## NaSrLaBr₆ (sodium strontium lanthanum bromide) (No. 143)
HSE06 results
theoretical widest gap near the Fermi level: 5.132 eV
theoretical gap between filled and empty levels: 5.132 eV

## YGe (yttrium germanide) (No. 62), indium dopant on a germanium site, 1 out of 16
PBEsol results
density of states within about 0.4 eV of the Fermi level: 0.514 states/eV per atom

## TiMoSi (P-62m), (10-10) surface, 11.9 Å film
r²SCAN results
density of states within about 0.2 eV of the Fermi level: 0.705 states/eV per atom

## Cr₃Rh₄ intermetallic (No. 12)
GAM results
remark: doubtful: it includes the strain energy of another functional's geometry
formation energy: 0.14 eV/atom

## La₂Ga₂Sn intermetallic (No. 127), neutral lanthanum-on-gallium antisite defect, vs. pure elements, 30 atoms/cell
r²SCAN results
formation energy: 2.20 eV

## Sr₄In₂Ga intermetallic, slab cut parallel to the (101̄1) plane, ca. 14 Å thick, in the ordered crystal's own setting, outermost Sr sites occupied by La
PBEsol results
density of states within about 0.2 eV of the Fermi level: 0.907 states/eV per atom

## Mg₃Y₃PtPd₂ intermetallic (No. 157), tin dopant on a magnesium site, 1 out of 9
LDA results
remark: doubtful: it includes the strain energy of another functional's geometry
substitution energy: -0.87 eV

## pentavanadium octasulfide (No. 12)
PET-OMat-S (machine-learned potential) results
volume: 16.5 Å³/atom

## SrGa₂B₂O₇ (No. 155), germanium dopant on a boron site, 1 out of 8
PBEsol results
net spin moment of the cell: 1 μB
largest spin moment on one atom: 0.153 μB

## Pt₆AuIn intermetallic (No. 123), neutral carbon interstitial defect, supercell size: 32 atoms
PBEsol results
density of states within about 0.4 eV of the Fermi level: 0.795 states/eV per atom

## Sc₃GeN(100) surface (No. 127), d_slab = 12.2 Å
PET-MAD-S 1.6 (machine-learned potential) results
surface energy: 1.46 J/m2

## beta-tungsten trioxide (No. 60), hafnium dopant on a tungsten site, 1 out of 8
r²SCAN results
remark: doubtful: the k-mesh, or the interpolation on it, may be too coarse
theoretical widest gap near the Fermi level: 1.853 eV
lab value: undoped WO3 (phase not stated): band gap 2.6 eV (direct)

## CaYO₄ (calcium yttrium oxide) (No. 8)
r²SCAN results
density of states within about 0.4 eV of the Fermi level: 0.838 states/eV per atom

## Mg₂AuSn intermetallic (No. 123), (110) surface plane, d_slab = 6.9 Å
MS-B86bl results
remark: doubtful
density of states within about 0.2 eV of the Fermi level: 0.475 states/eV per atom

## CaY₂Au₂AgIn₃ (No. 44)
r²SCAN results
bulk modulus: 77 GPa

## ordered RhIn₀.₂Al₀.₈(110) surface (No. 123), d_slab = 8.4 Å
r²SCAN results
work function: 4.69 eV

## ordered In₀.₄Ga₀.₆As₀.₄Sb₀.₆(100) surface (No. 44), d_slab = 8.6 Å
r²SCAN results
ionization potential: 4.75 eV

## Zr₂Ni₂P₃ (zirconium nickel phosphide) (No. 2), palladium dopant on a nickel site (site 1 of 2), 1 out of 8
PET-OMat-S (machine-learned potential) results
substitution energy: 0.45 eV

## MgYCu intermetallic (No. 57), gold dopant on a magnesium site, 1 out of 8
PBEsol results
substitution energy: -1.33 eV

## SrAg2GaGe (I4mm), Zn substituting for Ag, 1 in 10
r2SCAN+SOC results
remark: doubtful: it includes the strain energy of another functional's geometry
substitution energy: -0.26 eV

## AgCu₂Al₄ intermetallic (No. 166), mercury dopant on an aluminum site (next to 12 Al), 1 out of 16
r²SCAN results
substitution energy: 0.87 eV

## ZnN6 (P1), neutral Zn vacancy, 28-atom cell, Zn-rich
r²SCAN results
formation energy: 4.99 eV

## BaLaCuTe₃ (barium lanthanum copper telluride) (No. 62), selenium dopant on a tellurium site (site 2 of 3), x_Se = 8.33%
HSE06 results
theoretical widest gap near the Fermi level: 1.415 eV
theoretical gap between filled and empty levels: 1.415 eV

## W₅MoIr₅Cu intermetallic (No. 6), tantalum dopant on a tungsten site (site 5 of 5), 1 out of 10
r2SCAN+SOC results
density of states within about 0.4 eV of the Fermi level: 0.583 states/eV per atom

## Hf2AuN (P63/mmc), Sb substituting for Au, 1 in 8
HSEsol results
density of states within about 0.4 eV of the Fermi level: 0.311 states/eV per atom

## GeSb2Te4 (R3m)
B1WC results
remark: doubtful
theoretical widest gap near the Fermi level: 0.677 eV
theoretical gap between filled and empty levels: 0.677 eV

## RhCo2Pt (I-4m2), (100) surface, 5.5 Å film
HISS results
magnetic moment: 1.50 μB/atom

## Pt₈AgAu intermetallic (No. 10)
vdW-DF-cx results
remark: doubtful: it includes the strain energy of another functional's geometry
formation energy: 0.01 eV/atom

## trirutile MgBi₂O₆, zinc dopant on a bismuth site, 1 out of 8
r2SCAN-L results
remark: doubtful: it includes the strain energy of another functional's geometry
substitution energy: 3.71 eV

## ullmannite-type IrBiTe(001) surface, d_slab = 16.3 Å
HSE06 results
theoretical smallest direct gap: 0.792 eV

## Hf₆Zr₂Mn intermetallic (No. 189), neutral hafnium vacancy defect (14-fold site), vs. pure elements, 27 atoms/cell
HSE06 results
remark: doubtful: it includes the strain energy of another functional's geometry
formation energy: 3.09 eV

## YCuP, (11-20) film, about 8 Å thick (on the ordered crystal's own axes), with Co for the outermost Cu
HISS results
theoretical band gap: 0.00 eV